Computed values

[PBEsol] orthorhombic Ni2 Sc2 Zn1 (Immm): E_form = -0.51 eV/atom
[HSE06+D3(BJ)] Ta2WTiSe8 (P-6m2) (remark: doubtful: it includes the strain energy of another functional's geometry): E_form = -0.88 eV/atom
[MS-B86bl] KU2Te6 (Immm) (remark: doubtful: it includes the strain energy of another functional's geometry): E_form = -0.61 eV/atom
[PET-OMAD-S (machine-learned potential)] hexagonal Al1 Au2 Ca1 (P6₃/mmc): E_form = -0.65 eV/atom
[r2SCAN+rVV10] InCuO (Cmme) (remark: doubtful: it includes the strain energy of another functional's geometry): E_form = -0.56 eV/atom
[rev-vdW-DF2] Pb5SiC4 (R3m): E_form = 0.79 eV/atom
[HSE06] tetragonal Ge2 Ru1 Ta2 (P4/mbm): E_form = -0.36 eV/atom
[r²SCAN] orthorhombic Mn1 Ni5 Zn6 (Immm): E_form = -0.23 eV/atom
[HSE06] Pb2Bi2S3Po2 (P-3m1) (remark: doubtful: it includes the strain energy of another functional's geometry): E_form = -0.39 eV/atom
[PET-OMat-S (machine-learned potential)] TaAl2 (Fddd): E_form = -0.12 eV/atom
[PET-OMAD-S (machine-learned potential)] PdGeS4 (P2/m) (remark: doubtful: it includes the strain energy of another functional's geometry): E_form = -0.31 eV/atom
[HSE06+D3(BJ)] triclinic C₁₆H₂₂S₈ (P-1) (remark: doubtful: the cell isn't fully relaxed): E_form = -0.03 eV/atom